Computed values

Crystal & Symmetry & System & Functional & Remark & Isotropic ¹⁷⁷Hf hyperfine coupling a [MHz] & Axial ¹⁷⁷Hf hyperfine coupling b (A∥ = a + 2b) [MHz] \\
\hline
hafnium oxide (HfO2) & Pca21, orthorhombic & O–Zr complex (O_i–Zr_Hf), charge +1, spin 1/2, about C1 symmetry, nucleus: Hf with 7 O at 2.03 to 2.25 Å, 4.56 Å from the atom with the most spin & r²SCAN on HSE06 geometries & this charge is never the stable one; the electron may be partly the host's own; the isotropic part lacks core polarization & 6.87 & 1.14 \\